Simulation summary

| crystal | space group | case | method | remark | result |
|---|---|---|---|---|---|
| SnSiGe₂ | P4̄m2 | - | r2SCAN | - | lattice constant a 4.118 Å; lattice constant c 23.43 Å |
| YAgS₂ | P3m1 | S_Ag⁰, 36-atom cell | PBEsol | doubtful: the moment doesn't fit the electron count, so bands are partly filled on this k-mesh | net spin moment of the cell 0.616 μB; largest spin moment on one atom 0.071 μB |
| Hg₂ZnS₃(100) slab | Cmc2₁ | 18.1 Å film | HISS | - | computed smallest direct gap 2.104 eV |
| HfNbSn(100) slab | I4/mmm | 8.0 Å film | HSE06 | - | work function 4.38 eV |
| kotoite-type Co₃B₂O₆ | - | Ga_Co (site 2 of 2), 1 in 12 | r2SCAN | not the ground state | net spin moment of the cell 32 μB; largest spin moment on one atom 2.636 μB |
| W2Cu3Pt9Ni2 | Fmm2 | - | EAM (force field) | - | shear modulus (Hill average) 53.37 GPa; Young's modulus (Hill average) 147.8 GPa; highest zone-centre vibration of the computed cell 232.6 cm⁻¹; energy of mixing from WPt6Ni and WCu6Ni in the P4/mmm structure -112.4 meV/atom; Poisson's ratio (Hill average) 0.385; longitudinal speed of sound in a polycrystal 3.977 km/s |
| V₂TiO₅(001) slab | Cmcm | 4.9 Å film | HSE06 | - | ionization energy 4.91 eV |
| Ti₃Fe₂Al(101) slab | P4/mmm | 11.1 Å film | r2SCAN | - | surface energy 2.41 J/m2 |
| Co₃Ni₅Cu₂ | P3m1 | Pt_Ni (site 2 of 5), 6.67% Pt | PBEsol | - | lattice constant a 2.478 Å; lattice constant c 20.26 Å; mean distance from the doped site to its 12 nearest neighbours 2.510 Å; change in volume per atom 1.736 % |
| Sn₃SiO₈ | Immm | - | AM05 | - | computed widest gap near the Fermi level 1.305 eV; computed gap between filled and empty levels 1.305 eV |
| Hf₂Ti₃Nb₃C₄ | P3m1 | P_C (site 3 of 4), 1 in 16 | HSE06 | - | substitution energy 1.10 eV |
| ZrCu₄Al | F4̄3m | Cd_Al, 25% Cd | HISS | - | density of states within about 0.4 eV of the Fermi level 0.357 states/eV per atom |